Formula	Space group	Theory	Remark	Formation energy [eV/atom]
tetragonal CaY$_{2}$Pd	P4/mmm	HSE06	doubtful: it includes the strain energy of another functional's geometry	-0.46
Cu3Si2	R-3m	vdW-DF-C09	doubtful: it includes the strain energy of another functional's geometry	0.06
Mg2C	Fm-3m	WC	doubtful: it includes the strain energy of another functional's geometry	0.22
CaPdPtGe2	P4/nmm	LDA	doubtful: it includes the strain energy of another functional's geometry	-0.78